Formula; Space group; System; Method; Remark; Result
sanmartinite (zinc tungsten oxide); -; +2% (010) biaxial strain, out-of-plane dimension fixed; r2SCAN; doubtful: two programs disagree under PBEsol; energy relative to the unstrained cell 9.952 meV/atom
monoclinic NaAg2VS3Se; Cm; -; r2SCAN; -; lowest optical phonon at the zone centre (negative if imaginary) 34.28 cm⁻¹